RhGaS (Pmn21), +2% uniaxial strain along [010], other dimensions held
functional: HSE06
mean nearest-neighbor separation: 2.339 Å
minimum distance from S to its nearest neighbors: 2.280 Å
longest S–neighbour distance in the first coordination sphere: 2.514 Å

In3Ga3S3Te2Se (P31m)
functional: PET-OMat-S+D3(BJ) (machine-learned potential)
Hill shear modulus: 14.79 GPa
polycrystalline Young's modulus (Hill): 37.89 GPa
highest zone-center phonon frequency of the computed cell: 271.5 cm⁻¹
mixing enthalpy with respect to P3m1 InGaSSe and P3m1 InGaSTe: -0.733 meV/atom
Hill-averaged Poisson ratio: 0.281

Pb₅SnS₄Se₂ (P3̄m1, no. 164)
functional: r2SCAN
softest optical mode frequency at q = 0 (negative if unstable): -49.01 cm⁻¹

hexagonal perovskite BaNiO₃
functional: r2SCAN
E_form: -1.96 eV atom⁻¹

PtGeSe (Pca21)
functional: r2SCAN
E_form: -0.62 eV atom⁻¹

ZnCo3Al2 (P4/mmm)
functional: PET-OMat-S (machine-learned potential)
average volume per atom: 11.7 A^3/atom

Cs₂SeI₄ (I4/mmm, no. 139), (001) plane strained biaxially by -1.2%
functional: r2SCAN
static dielectric constant: 6.9

ordered In₀.₂Ga₀.₆Al₀.₂As₀.₄Sb₀.₆ (Cm, no. 8)
functional: r2SCAN
average volume per atom: 27.4 A^3/atom

ordered Ca₀.₇₅Sr₀.₂₅O (Cmmm, no. 65)
functional: DD-RSH-CAM
calculated energy gap: 6.65 eV

TeS₂ (P4₁2₁2, no. 92)
functional: r2SCAN
calculated energy gap: 1.29 eV

CaCuRuSi2 (I-4m2)
functional: rSCAN
electronic density of states near the Fermi level (within about 0.2 eV): 0.522 states/eV per atom

SrIrAs (P63/mmc)
functional: PBEsol
c-axis resistivity scaling figure of merit (ρ0λ): 54.09 10⁻¹⁶ Ω m²

YZr₂Ni₂ intermetallic (I4/mmm, no. 139), at the lattice parameters of YTa₂Ni₂
functional: PBEsol+DMFT
maximum dynamically screened moment of a d shell in the paramagnetic state: 0.067 μB
largest instantaneous d-shell moment m_inst: 1.042 μB
mass enhancement factor: 1.081

hexagonal ZnS, under +6.75% shear between [11̄00] and [0001]
functional: Stillinger-Weber (force field)
strain-induced change in total energy: 6.558 meV/atom
τ_shear: 1.731 GPa

ordered Mg₀.₇₅Zn₀.₂₅O (Pm, no. 6)
functional: r2SCAN
length of lattice vector a: 5.103 Å
b: 3.274 Å
cell parameter along the c axis: 5.652 Å
volumetric mass density: 3.557 g/cc
mean nearest-neighbor separation: 1.967 Å
β (conventional cell): 90.00 degrees

Ta₂GeC (P6₃/mmc, no. 194)
functional: HSE06
K0: 228 GPa

4Hb-TaS₂, -2.25% (112̄0) biaxial strain, out-of-plane dimension fixed
functional: MS-B86bl
calculated energy gap: 0.00 eV

Li2TeIBr5 (Cm), -1% uniaxial strain along [100]
functional: HSE06+D3
length of lattice vector a: 6.818 Å
b: 11.86 Å
cell parameter along the c axis: 6.635 Å
volumetric mass density: 4.139 g/cc
mean nearest-neighbor separation: 2.675 Å
minimum distance from I to its nearest neighbors: 2.838 Å

DySBr (Pmmn)
functional: r²SCAN+D3(BJ)
E_form: -2.39 eV atom⁻¹

HfAuIn intermetallic (P4/nmm, no. 129)
functional: optB86b-vdW
remark: doubtful: it includes the strain energy of another functional's geometry
E_form: -0.34 eV atom⁻¹

PtAuAgZn (P4mm)
functional: r2SCAN
basal-plane ρλ: 10.12 10⁻¹⁶ Ω m²
c-axis resistivity scaling figure of merit (ρ0λ): 11.38 10⁻¹⁶ Ω m²

MgSn₂ intermetallic (C2/m, no. 12)
functional: LDA
E_form: 0.03 eV atom⁻¹

ordered Mg₀.₂₅Cd₀.₅Hg₀.₂₅Te (Pm, no. 6), pressure: 4 GPa
functional: HSE06
softest optical mode frequency at q = 0 (negative if unstable): 15.78 cm⁻¹

LiCd₂GaS₄ (lithium cadmium gallium sulfide) (I4̄2m, no. 121), +3% (001) biaxial strain, out-of-plane dimension fixed
functional: r2SCAN
strain-induced change in total energy: 12.97 meV/atom
mean in-plane stress σ∥ (positive = tensile): 2.856 GPa

YAgAu2 (I4/mmm)
functional: PBEsol
E_form: -0.60 eV atom⁻¹

SrCaMgTeO₆ (Cm, no. 8)
functional: r2SCAN
remark: without LO-TO splitting
highest phonon wavenumber at q = 0 (without LO–TO splitting): 765 cm⁻¹

LaYGeMoO₈ (I4̄, no. 82)
functional: LMBJ
remark: doubtful
direction-averaged hole mass mh (harmonic mean): 2.901 mₑ

TaVIr₆Al₄ intermetallic (I4/mmm, no. 139)
functional: SOGGA
electronic density of states near the Fermi level (within about 0.4 eV): 0.372 states/eV per atom
Hill shear modulus: 148.1 GPa
polycrystalline Young's modulus (Hill): 376.1 GPa
Hill-averaged Poisson ratio: 0.270
longitudinal sound speed in the polycrystalline material: 5.581 km s⁻¹
isotropic aggregate VS: 3.133 km s⁻¹

PtS (platinum sulfide) (P4₂/m, no. 84), -4.5% uniaxial deformation along [110]
functional: PET-MAD-S 1.6 (machine-learned potential)
strain-induced change in total energy: 15.74 meV/atom
uniaxial stress (+ tensile, − compressive): -6.382 GPa

TaAuNi₂ intermetallic (I4/mmm, no. 139)
functional: PBEsol
remark: without LO-TO splitting
highest phonon wavenumber at q = 0 (without LO–TO splitting): 222 cm⁻¹

ScZrRuCo intermetallic (F4̄3m, no. 216), at the lattice parameters of ScZrRuIr
functional: LDA
softest optical mode frequency at q = 0 (negative if unstable): 157.2 cm⁻¹

MgCu₂SiS₄ (Pmn2₁, no. 31), (001) plane strained biaxially by +0.5%
functional: PBEsol
remark: without LO-TO splitting
highest phonon wavenumber at q = 0 (without LO–TO splitting): 507 cm⁻¹